Computed values

With DFT-PBE, we obtain for L12 Ni3Cu a density of 8.944 g/cm³, a mean distance to the closest neighbouring atom of 2.506 Å, an a of 3.543 Å, an average nearest-neighbor distance around Ni (CN = 12) of 2.506 Å and an average nearest-neighbor distance around Cu (CN = 12) of 2.506 Å.

With DFT-PBEsol, we obtain for the (001) face of monoclinic WZnO4 in P2/c, no. 13 (5.0 Å thick layer) an ionization potential of 7.91 eV.

Calculations on the (010) surface of SnSi3CGe3 in Cm (3.8 Å film) with DFT-PBE yield a calculated band-gap energy of 0.66 eV.

With WC, we obtain for monoclinic Pd4GeSi3 in Pm, no. 6 (remark: doubtful: it includes the strain energy of another functional's geometry) an E_f of -0.56 eV atom⁻¹.

With HSE06@PBE, we obtain for tetragonal Na2BrCl in P4/mmm, no. 123 a calculated band-gap energy of 5.63 eV.

With DFT-r2SCAN, we obtain for a neutral vacancy on the carbon sublattice (site 4 of 5) in monoclinic Sn2Si4C5Ge in Cm, no. 8 (36 atoms/cell) an average outward relaxation of the first-neighbor shell around the defect of -0.264 Å and a maximum atomic displacement in the host lattice of 1.009 Å.

With PET-MAD-S 1.6 (machine-learned potential), we obtain for Al3GaPBi2Sb in Cm a GH of 30.32 GPa, an isotropic Young's modulus in the Voigt–Reuss–Hill (VRH) scheme of 76.31 GPa, a maximum phonon frequency at Γ (simulation cell) of 373.8 1/cm, a mixing energy relative to Ga4PBi2Sb and Al4PBi2Sb in the I-42m structure of 2.265 meV per atom, a Poisson's ratio (Voigt–Reuss–Hill average) of 0.258 and an aggregate compressional wave velocity VP of 4.180 km/s.

Calculations on a two-dimensional crystal of alpha-PbO (4 layers thick) with HSE06@PBE yield a calculated band-gap energy of 2.33 eV. In the lab, bulk PbO (α-PbO litharge, tetragonal, P4/nmm) shows a band gap of 1.92 eV.